r2SCAN meta-GGA gives a Ga atom (bonded to 5 O; 3.47 Å from the defect) at interstitial H (charge -1; as a hydroxyl; nearest metals Zn at 2.3 Å, Ga at 2.3 Å, In at 2.5 Å, Ga at 2.8 Å and Ga at 3.0 Å) in amorphous In-Ga-Zn oxide (In:Ga:Zn = 1:4:1) (remark: such values missed their lab check; a learned potential made the glass; metals trap two of the electrons, and in HSE06 such forms are almost never as stable as charge +1) a ⁷¹Ga NMR quadrupolar coupling parameter C_Q of 9.3 MHz and a quadrupolar asymmetry of 0.52. r²SCAN+rVV10 gives an SnS-type monolayer of Ge2SSe (Ge and S above, Ge and Se below) (in a form that is relaxed from a start with the two planes slid opposite ways, and the metals close together between the chalcogens, on the polar form's lattice) (remark: not checked against measurements; the gap closes away from the polar form, so it's sensitive to the k-mesh) an E_tot w.r.t. the polar form of -21.93 meV per 4-atom cell. HSE06 ΔSCF on r²SCAN geometries gives an In atom (neighbours O at 2.01, 2.12, 2.12, 2.27 and 2.31 Å; nearest metal Zn at 3.01 Å; 2.61 Å from the defect) at an O vacancy (charge +2; the missing O was bonded to 3 In and 1 Ga; nearest metals Ga at 2.3 Å, In at 2.6 Å, In at 2.6 Å, In at 2.6 Å and Zn at 2.7 Å) in amorphous In-Ga-Zn oxide (In:Ga:Zn = 4:1:1) (remark: not checked against measurements; a learned potential made the glass; without the cell's charged background, about 0.2 eV higher per unit of positive charge) an In 3d XPS binding energy shift vs. the mean over In atoms in the defect-free film of 0.66 eV. HSE06 hybrid DFT predicts that Y on Zr's site next to interstitial H in monoclinic ZrO2 in P21/c (charge -1, spin 1/2, about C1 symmetry, nucleus: Zr with 7 O at 2.08 to 2.26 Å, 3.24 Å from the atom with the most spin) (remark: hardly checked against measurements for such a metal; this charge is never the stable one; the orbital term is left out, and may be large; the isotropic part lacks core polarization) has a b(⁹¹Zr) (axial hf coupling, A∥ = a + 2b) of -6.19 MHz. r²SCAN+rVV10 predicts that the band of the rock of CH3 bonded to N (mixed with the N-C stretch of CH2 bonded to C and N; rock of CH3 bonded to C; the higher in wavenumber of 2 such; 3 modes per cell) at the reacting site after the step O-H* + Hf(NEtMe)4 → O-Hf(NEtMe)3* + HNEtMe on Ge(100)-(2×1) with 0.5 ML OH and 0.5 ML H (one of each on every dimer, OH all on one side of the row) (supercell cross-section 1.3 nm²) (remark: the product may have lower forms) has an ω_harm (intensity-weighted mean) of 1245 cm^-1. optB88-vdW//rev-vdW-DF2 gives SiHCl3 adsorbed on Ru/Si-terminated CsCl-type RuSi(110) precovered with 7.2 Cl per nm² (cell cross-section 0.97 nm^2) (remark: the same calculation in rev-vdW-DF2 missed its lab check on clean surfaces) a binding energy to the surface (negative if bound) of -0.52 eV. PW6B95-D3(BJ)//ωB97X-D3(BJ) predicts that gas-phase ligand exchange between RhH2F4 and SiH4 to form RhH3F3 and SiH3F (remark: not checked against measurements; a species has a lower, rearranged form; a species is a high-lying quartet, not what would really form) has a ΔH_rxn at 298 K of -250.1 kJ mol⁻¹. r2SCAN meta-GGA predicts that an isolated [110] nanowire with a diameter of 1.27 nm, made of cubic tantalum carbide in Fm-3m (periodic Ta18C18 cell of 36 atoms, current parallel to the wire, at 300 K) (remark: not checked against measurements; magnetic here, unlike the bulk, perhaps spuriously; functionals differ widely on its moments; its moments gain little, and may vanish with more k-points) has a ballistic Landauer conductance at μ − E_F = -0.2 eV of 6.43 G₀, a ballistic Landauer conductance at μ − E_F = -0.1 eV of 5.98 G₀, a ballistic Landauer conductance at μ − E_F = +0.1 eV of 5.89 G₀ and a ballistic Landauer conductance at μ − E_F = +0.2 eV of 4.64 G₀. HISS predicts that nitrogen on the carbon site complexed with a vacant silicon site in 4H-silicon carbide in P63mc (C_h–Si_k site pair, total magnetization 1 μ_B (q = 0) and 2 μ_B (q = -1)) (remark: may be a broken-symmetry spin state) has a ΔQ (0/-1) of 0.82 amu^½ Å and a largest shift in atomic position between the relaxed 0 and -1 charge states of 0.10 Å. rev-vdW-DF2 predicts that a bilayer of α-In2Se3-type Al2Te3 (fourfold side up) on α-In2Se3-type Al2Te3 (fourfold side down) in AbBcA CaBbC stacking (sites lettered from the bottom, anions in capitals) (remark: not checked against measurements) has an interlayer shear frequency ω_S in the rigid-layer model of 10.9 cm^-1 and a rigid-layer LBM frequency of 21.1 cm^-1. r²SCAN+rVV10 predicts that the reaction Zn-O + HCl → Zn-Cl + H-O of one molecule with one Zn-O bond in InGaZnO4 glass (one site picked for a low TS, d(Zn–O) = 1.92 Å, CN(attacked Zn) = 4 O, CN(leaving O) = 2 Ga + 1 Zn, angles to the bond at O = 122°, 123°) (remark: this method missed its lab check on reaction energies; a learned potential made the glass; other bonds change too; the search is unsure in glasses with a metal; the molecule falls apart with no barrier; the attacked bond doesn't fully break; the energy may include a settling of the glass) has an E(product) − E(empty glass) − E(free molecule) of -0.53 eV. HSE06 on r²SCAN+rVV10 geometries predicts that Ca-Ti co-doped wurtzite AlN with 8.33% Ca and 8.33% Ti on the cation sites (film orientation (0001), biaxial strain -1%, one Al40Ca4Ti4N48 SQS, switching path: uniform, via layered hexagonal) (remark: not checked against measurements) has a ferroelectric switching barrier of 438.9 meV per formula unit.